Computed values

## orthorhombic Zr$_2$AlSe (Cmcm)
r²SCAN results
formation enthalpy: -1.03 eV/atom

## triclinic YPSe$_2$S$_2$ (P-1)
r2SCAN+rVV10 results
formation enthalpy: -1.09 eV/atom

## Y2Si3O3N4 (P-421m)
r²SCAN results
formation enthalpy: -2.34 eV/atom

## Sr2NiIr3Sb4 (P-4m2)
r²SCAN results
formation enthalpy: -0.57 eV/atom

## tetragonal Sr$_2$IrO$_4$ (distrontium iridium tetroxide) (I4/mmm)
r²SCAN results
formation enthalpy: -2.17 eV/atom

## monoclinic Pb$_2$YbSbO$_6$ (C2/m)
r²SCAN results
formation enthalpy: -1.95 eV/atom

## ZrRhIr (P63/mmc)
r²SCAN results
formation enthalpy: -0.79 eV/atom

## rhombohedral Y$_2$PdTe (R3m)
r2SCAN+rVV10 results
formation enthalpy: -1.17 eV/atom

## orthorhombic Ag$_4$Zn$_5$Sn (Immm)
r²SCAN results
formation enthalpy: 0.03 eV/atom

## I$_{7}$Na$_{3}$Th (No. 8)
r2SCAN+rVV10 results
formation enthalpy: -1.37 eV/atom

## Sc2Pd (Pnma)
r²SCAN results
formation enthalpy: -0.65 eV/atom

## Ti5Ga2As2 (Cmce)
r²SCAN results
formation enthalpy: -0.80 eV/atom

## Co2Ni (I4/mmm)
r²SCAN results
formation enthalpy: 0.01 eV/atom

## orthorhombic Mn$_2$Co$_3$Ga (Cmmm)
r²SCAN results
formation enthalpy: -0.17 eV/atom

## monoclinic Tl$_2$BaGeBr$_6$ (P2$_1$/c)
r2SCAN+rVV10 results
formation enthalpy: -1.26 eV/atom

## triclinic C$_9$H$_{16}$Cl$_2$NO$_8$Pr (P-1)
r2SCAN+rVV10 results
formation enthalpy: -0.86 eV/atom

## tetragonal SrSc$_4$Zn$_5$ (P4/mmm)
r²SCAN results
formation enthalpy: -0.33 eV/atom

## monoclinic Li$_5$PuO$_6$ (C2/m)
r2SCAN+U results
formation enthalpy: -2.35 eV/atom

## tetragonal Ca$_2$Pd$_7$InP$_3$ (I-4m2)
r²SCAN results
formation enthalpy: -0.88 eV/atom

## monoclinic Cs$_2$K$_4$Fe$_2$O$_5$ (C2/m)
r2SCAN+U results
formation enthalpy: -1.49 eV/atom

## TiCo4Ga3 (I4/mmm)
r²SCAN results
formation enthalpy: -0.34 eV/atom

## monoclinic Zn$_4$Ga$_5$Al$_2$ (C2/m)
r²SCAN results
formation enthalpy: 0.10 eV/atom

## Sc3AlO (P63/mmc)
r²SCAN results
formation enthalpy: -1.54 eV/atom

## Ru2VGe (Fm-3m)
r²SCAN results
formation enthalpy: -0.42 eV/atom

## monoclinic Na$_3$U$_2$HfN$_6$ (C2/m)
r²SCAN results
formation enthalpy: -1.30 eV/atom

## tetragonal Ca$_3$Fe$_2$O$_5$Br$_2$ (I4/mmm)
r2SCAN+U+rVV10 results
formation enthalpy: -2.41 eV/atom

## tetragonal PuSbOSe$_2$ (P4/nmm)
r2SCAN+rVV10 results
formation enthalpy: -1.68 eV/atom

## rhombohedral Li$_3$BaCrN$_3$ (R-3)
r²SCAN results
formation enthalpy: -0.76 eV/atom

## Cs2UTa3O12 (R-3m)
r²SCAN results
formation enthalpy: -2.92 eV/atom

## tetragonal NbRu$_2$Zn (P4/mmm)
r²SCAN results
formation enthalpy: -0.28 eV/atom

## cubic Li$_6$O(AsO$_4$)I (F-43m)
r²SCAN results
formation enthalpy: -1.93 eV/atom

## Mn3CrO6 (P1)
r2SCAN+U results
formation enthalpy: -2.06 eV/atom